crystal	symmetry	system	functional	ionization potential [eV]
MgY2Te4(010)	C2/m	6.4 Å film	SCAN+rVV10	5.3